Calculated properties

Crystal; Functional; Remark; Result
amorphous Al-Hf-Si-O (cation ratio Al:Hf:Si = 53:29:18); r2SCAN+rVV10; a learned potential made the glass; "harmonic heat capacity (100 K) 0.160 J/(g K); harmonic heat capacity (150 K) 0.258 J/(g K); harmonic heat capacity (200 K) 0.341 J/(g K); harmonic heat capacity (250 K) 0.409 J/(g K); harmonic heat capacity (300 K) 0.462 J/(g K); harmonic heat capacity (400 K) 0.536 J/(g K)"
amorphous germanium-silicon-selenium-sulfur (16 at.% Ge, 24 at.% Si, 16 at.% Se and 44 at.% S); r2SCAN+rVV10; a learned potential made the glass; "harmonic heat capacity (100 K) 0.275 J/(g K); harmonic heat capacity (150 K) 0.358 J/(g K); harmonic heat capacity (200 K) 0.414 J/(g K); harmonic heat capacity (250 K) 0.451 J/(g K); harmonic heat capacity (300 K) 0.476 J/(g K); harmonic heat capacity (400 K) 0.506 J/(g K)"
amorphous iron-tantalum-silicon-boron (56 at.% Fe, 16 at.% Ta, 12 at.% Si and 16 at.% B); r²SCAN; a learned potential made the glass; "harmonic heat capacity (100 K) 0.178 J/(g K); harmonic heat capacity (150 K) 0.247 J/(g K); harmonic heat capacity (200 K) 0.288 J/(g K); harmonic heat capacity (250 K) 0.313 J/(g K); harmonic heat capacity (300 K) 0.330 J/(g K); harmonic heat capacity (400 K) 0.350 J/(g K)"
amorphous antimony-tellurium (53 at.% Sb and 47 at.% Te); r2SCAN+rVV10; a learned potential made the glass; "harmonic heat capacity (100 K) 0.170 J/(g K); harmonic heat capacity (150 K) 0.185 J/(g K); harmonic heat capacity (200 K) 0.192 J/(g K); harmonic heat capacity (250 K) 0.195 J/(g K); harmonic heat capacity (300 K) 0.196 J/(g K); harmonic heat capacity (400 K) 0.198 J/(g K)"
amorphous molybdenum-tungsten-titanium-boron (34 at.% Mo, 16 at.% W, 10 at.% Ti and 40 at.% B); r²SCAN; a learned potential made the glass; "harmonic heat capacity (100 K) 0.134 J/(g K); harmonic heat capacity (150 K) 0.190 J/(g K); harmonic heat capacity (200 K) 0.229 J/(g K); harmonic heat capacity (250 K) 0.257 J/(g K); harmonic heat capacity (300 K) 0.278 J/(g K); harmonic heat capacity (400 K) 0.304 J/(g K)"
amorphous cobalt-zirconium-nickel (73 at.% Co, 15 at.% Zr and 12 at.% Ni); r²SCAN; "a learned potential made the glass; some cells are partly ordered"; "harmonic heat capacity (500 K) 0.381 J/(g K); harmonic heat capacity (600 K) 0.384 J/(g K)"
amorphous cobalt-tantalum-zirconium (91 at.% Co, 5 at.% Ta and 4 at.% Zr); r²SCAN; "a learned potential made the glass; some cells are partly ordered"; "harmonic heat capacity (100 K) 0.215 J/(g K); harmonic heat capacity (150 K) 0.285 J/(g K); harmonic heat capacity (200 K) 0.319 J/(g K); harmonic heat capacity (250 K) 0.338 J/(g K); harmonic heat capacity (300 K) 0.349 J/(g K); harmonic heat capacity (400 K) 0.360 J/(g K)"
amorphous Ta-Ti-O (cation ratio Ta:Ti = 70:30); r2SCAN+rVV10; a learned potential made the glass; "harmonic heat capacity (500 K) 0.410 J/(g K); harmonic heat capacity (600 K) 0.426 J/(g K)"
amorphous B₃C₂ (ρ = 1.830 g/cm³); r2SCAN+rVV10; a learned potential made the glass; "harmonic heat capacity (100 K) 0.189 J/(g K); harmonic heat capacity (150 K) 0.403 J/(g K); harmonic heat capacity (200 K) 0.635 J/(g K); harmonic heat capacity (250 K) 0.856 J/(g K); harmonic heat capacity (300 K) 1.05 J/(g K); harmonic heat capacity (400 K) 1.36 J/(g K)"
amorphous Al-Ta-Hf-O (cation ratio Al:Ta:Hf = 46:38:16); r2SCAN+rVV10; a learned potential made the glass; "harmonic heat capacity (100 K) 0.137 J/(g K); harmonic heat capacity (150 K) 0.214 J/(g K); harmonic heat capacity (200 K) 0.277 J/(g K); harmonic heat capacity (250 K) 0.328 J/(g K); harmonic heat capacity (300 K) 0.367 J/(g K); harmonic heat capacity (400 K) 0.419 J/(g K)"
amorphous (Zr₀.₉Ge₀.₀₅Hf₀.₀₅)O₂; r2SCAN+rVV10; a learned potential made the glass; "harmonic heat capacity (500 K) 0.528 J/(g K); harmonic heat capacity (600 K) 0.545 J/(g K)"
amorphous Sn-doped Ga₂O₃ (11 cation % Sn); r2SCAN+rVV10; a learned potential made the glass; "harmonic heat capacity (500 K) 0.563 J/(g K); harmonic heat capacity (600 K) 0.584 J/(g K)"